DFT results

We ran transition-state theory on rev-vdW-DF2//r²SCAN+rVV10 on the reaction [C5H7O2]* + Hf(OiPr)4 → OiPr* + [C5H7O2]Hf(OiPr)3 (Hf(OiPr)4 = tetraisopropoxohafnium) at a full inhibitor layer of acetylacetone (enol) (bound by Hacac + NH2* → C5H7O2* + NH3; 3.4 per nm²) on a-Si3N4 with an areal density of 4.3 per nm² for NH2 and 4.3 per nm² for NH (1.16 nm² surface unit cell, gas-phase pressure of 10 Pa) (remark: not checked against measurements; crowded by its periodic images; from a constrained structure, not a true saddle; its edge-sharing tetrahedra may be unusually reactive; one patch of a glass that a learned potential made; the final products' energy is unknown; the slab has a lower form; with estimated vibrations) and found that its log10 of the net rate per site in s⁻¹, ignoring competing reactions (150 °C) is -60.5, its log10 of the net rate per site in s⁻¹, ignoring competing reactions (250 °C) is -50.2 and its log10 of the net rate per site in s⁻¹, ignoring competing reactions (350 °C) is -43.1.
When a zero-bias junction of w-AlN(0001) with Co-terminated CoAl(001) on both sides (t = 8 cation planes, CoAl (CsCl type) strained to film, abrupt, single-domain, planes numbered along +P) is calculated with r²SCAN+rVV10 (remark: not checked against measurements), the out-of-plane polar cation-anion offset in cation plane 1 is 0.54 Å, the out-of-plane polar cation-anion offset in cation plane 2 is 0.58 Å, the out-of-plane polar cation-anion offset in cation plane 3 is 0.58 Å, the out-of-plane polar cation-anion offset in cation plane 4 is 0.58 Å, the out-of-plane polar cation-anion offset in cation plane 5 is 0.58 Å and the out-of-plane polar cation-anion offset in cation plane 6 is 0.58 Å.